Task: estimate the r2SCAN+rVV10 result for the etch step (*CH2)Si(CH3)3 + HCl(g) → *CH3 + SiCl(CH3)3(g) (HCl breaking the last Si-C back bond) on low-cristobalite SiO$_2$(101) carrying 4.9 single silanol (≡Si–OH) sites per nm² (1.63 nm² cell) (remark: this method missed its lab check on barriers).
Answer: ΔE‡ relative to the adsorbed reactants 0.93 eV, E$_{TS}$ (relative to separated reactants) 0.61 eV, backward activation energy E$_a$,b (adsorbed products as reference) 2.12 eV and ΔE$_{overall}$ (maximum of later-state minus earlier-state energy, incl. desorption) 0.93 eV